First-principles data

DFT (r2SCAN) run on CuBS2 [I-42d], Se substituting for B, 1 in 10 finished: total magnetic moment per cell = 1 μB, maximum atom-resolved spin moment = 0.182 μB
hybrid DFT (HSE06) run on Ca4Ag4Bi3Sb [Pm] finished: E_f = -0.7 eV per atom